Computed values

DFT-r2SCAN gives interstitial H in amorphous InGaZnO4 of low density (4.75 g/cm³) (charge -1, with H bonded to In at 1.76 Å, and 2.71 Å from the nearest O) (remark: a learned potential made the glass; this method's wavenumbers just missed their lab check) a highest-frequency H vibrational mode (harmonic) of 1622 cm-1 and a net charge on H by Bader partitioning of -0.37 e.
DFT-r2SCAN predicts that H_i defect in amorphous Ga-Zn oxide, cation ratio Ga:Zn = 1:2 (charge -1, with H bonded to Zn at 1.58 Å, Zn at 1.75 Å, and 2.56 Å from the nearest O) (remark: a learned potential made the glass; this method's wavenumbers just missed their lab check) has a highest-frequency H vibrational mode (harmonic) of 1753 cm-1 and a net charge on H by Bader partitioning of -0.40 e.